DFT results

Formula & Space group & System & lab value & Method & Calculated minimum direct band gap [eV] \\
\hline
rock-salt CsI & - & - & CsI (Pm-3m): band gap 6.2 eV & GW (G₀W₀@PBE) & 6.100 \\
ZrSnS2Se2 & - & sheet & - & HSE06 & 1.222 \\
cubic perovskite BaTiO$_{3}$ & - & - & band gap 3.41 eV (thermal gap from high-temperature equilibrium conductivity (above 600 C), conductivity minimum vs PO2) & HSE06 & 3.278 \\
ordered W$_{0.5}$Mo$_{0.5}$S$_{0.25}$Se$_{1.75}$ & #156 & - & - & PBE0@PBE & 2.542 \\
ordered ZnS$_{0.875}$Te$_{0.125}$ & #156 & under uniaxial strain of -1.2% in the [11$\bar{2}$0] direction & - & PW91 & 0.278 \\
Mg4Zn3O7 & R-3m & R-3m order with 14% unlike pairs & - & PBEsol & 1.928 \\
Ge1 Hf1 O3 & #221 & - & - & HSEsol & 2.821 \\
In2 N5 Sc2 Y1 & #8 & - & - & PBE & 1.381 \\